{"compound": "bare NiSi(010), in the setting Pnma, whose b is the shortest axis versus amorphous SiO2 with 4.1 OH per nm²", "system": "initial uptake of RuO4 with no inhibitor, at 10 Pa precursor", "method": "transition-state theory on optB88-vdW//r2SCAN+rVV10 (no better than guessing on published processes)", "remark": "r2SCAN+rVV10 missed its lab check on sticking probabilities; first steps on ideal surfaces, not a film's selectivity; one patch of a glass that a learned potential made; the limits are for a further step that takes 1 s or no time; the slab has a lower form; this approach missed its lab check on selectivity; uptake on NiSi(010) may be too high", "lower limit of log10 of the uptake rate on NiSi(010) over that on SiO2 (150 °C)": 10.1, "lower limit of log10 of the uptake rate on NiSi(010) over that on SiO2 (250 °C)": 9.0, "lower limit of log10 of the uptake rate on NiSi(010) over that on SiO2 (350 °C)": 8.2, "upper limit of log10 of the uptake rate on NiSi(010) over that on SiO2 (150 °C)": 22.2, "upper limit of log10 of the uptake rate on NiSi(010) over that on SiO2 (250 °C)": 21.1, "upper limit of log10 of the uptake rate on NiSi(010) over that on SiO2 (350 °C)": 20.3}